Computed values

[HSE06 on r²SCAN geometries] amorphous InGaZnO4 quenched at 270 K/ps, Ga atom (bonded to 4 O; 1.91 Å from the defect) at an O vacancy (charge +2; the missing O was bonded to 2 In and 1 Ga; nearest metals Ga at 1.9 Å, In at 2.4 Å, In at 2.6 Å, Ga at 3.5 Å and Ga at 3.5 Å) (remark: such values missed their lab check; a learned potential made the glass): ⁷¹Ga quadrupolar coupling constant C_Q = 37.0 MHz
[r2SCAN] a-Ga2O3, Ga atom (bonded to 5 O; 2.99 Å from the defect) at an O vacancy holding one H (charge -1; as H on metal; the missing O was bonded to 3 Ga; nearest metals Ga at 1.3 Å, Ga at 1.6 Å, Ga at 2.6 Å, Ga at 3.5 Å and Ga at 3.5 Å) (remark: such values missed their lab check; a learned potential made the glass; metals trap two of the electrons, and in HSE06 such forms are almost never as stable as charge +1): ⁷¹Ga quadrupolar coupling constant C_Q = 36.0 MHz, EFG asymmetry parameter η = 0.38